DFT results

When Ba<sub>2</sub>SrCdGe<sub>4</sub>Si (space group Cm) is calculated with GGA-PBEsol, the theoretical band gap is 0.00 eV. When InBP<sub>2</sub>(11-20) (space group R3m) (5.4 Å thick film) is calculated with r2SCAN+rVV10, the theoretical band gap is 0.23 eV. We ran LDA on MgLiSn(110) (space group F-43m) (4.5 Å thick film) and found that its theoretical band gap is 0.00 eV. Experimentally, bulk GeO2 (hexagonal, quartz type, P3121) has a band gap of 6.6 eV. We ran GGA-PBEsol on alpha-quartz germanium dioxide(0001) (space group P3<sub>2</sub>21) (7.6 Å thick film) and found that its theoretical band gap is 2.77 eV. We ran PBE0@PBE on BaHfTe<sub>3</sub>(100) (space group Pnma) (4.0 Å thick film) and found that its theoretical band gap is 1.90 eV. We ran optB88-vdW on the (110) surface of Rb2SiF6 (space group Fm-3m) (9.1 Å film) and found that its theoretical band gap is 6.87 eV. When Al3InC2O2 (space group P3m1) is calculated with HSE, the theoretical band gap is 0.00 eV. When GaAlNP(11-20) (space group R3m) (5.1 Å thick film) is calculated with GGA-PBEsol, the theoretical band gap is 0.00 eV. When alpha-cristobalite-like carbon dioxide is calculated with PBE0@PBE, the theoretical band gap is 9.84 eV. When the (100) surface of InBi (space group P4/nmm) (12.4 Å film) is calculated with GGA-PBE, the theoretical band gap is 0.00 eV. When SnSiGe (space group Cm) is calculated with RPBE (remark: doubtful: so small a gap may close between the k-points), the theoretical band gap is 0.04 eV. Experimentally, bulk AgCl (rock-salt, Fm-3m) has a band gap of 3.2 eV (300 K, indirect). When B1 silver chloride(001) (16.6 Å thick film) is calculated with GGA-PBEsol, the theoretical band gap is 0.84 eV.